Computed values

Crystal	Space group	System	Method	Remark	Result
rock-salt ScBi	Fm-3m	+0.5% uniaxial strain along [111]	GGA-PBE	without LO-TO splitting	highest phonon wavenumber at q = 0 (without LO–TO splitting) 181 cm^-1
MoS2	-	sheet, +0.5% uniaxial strain along a shortest lattice vector	Stillinger-Weber (force field)	-	wavenumber of the lowest-lying optical phonon at the Brillouin zone centre (negative if imaginary) 269.1 cm^-1